Computed values

V2S3 in R-3c, (10-11) surface, 4.6 Å film
functional: hybrid DFT (HSE06)
remark: doubtful
calculated bandgap: 0.97 eV

CuBiO2 in C2/m
functional: HISS
calculated bandgap: 2.77 eV

lithium metaplumbate (Li2PbO3), (010)-oriented slab, t ≈ 14 Å, outermost Pb atoms replaced with Cr
functional: HISS+SOC
calculated bandgap: 2.74 eV

zinc tungstate (ZnWO4) in No. 14, (010) face, slab thickness = 7.0 Å
functional: hybrid DFT (HSE06)
remark: doubtful: the cells may differ in a second way, such as a distortion that only some of them made, so their differences needn't come from the stated change
calculated bandgap: 3.60 eV